## Sr2Ni5Si4 in C2/m
r2SCAN meta-GGA results
Fermi-level DOS projected onto Sr 4d orbitals (per eV per Sr atom): 0.37
Fermi-level DOS projected onto Ni 3d orbitals (per eV per Ni atom): 0.49
Fermi-level DOS projected onto Si 3p orbitals (per eV per Si atom): 0.39

## CaCo2AsP in I4mm
r2SCAN meta-GGA results
Fermi-level DOS projected onto Ca 3d orbitals (per eV per Ca atom): 0.26
Fermi-level DOS projected onto Co 3d orbitals (per eV per Co atom): 0.61
Fermi-level DOS projected onto As 4s orbitals (per eV per As atom): 0.026
Fermi-level DOS projected onto As 4p orbitals (per eV per As atom): 0.25
Fermi-level DOS projected onto P 3p orbitals (per eV per P atom): 0.21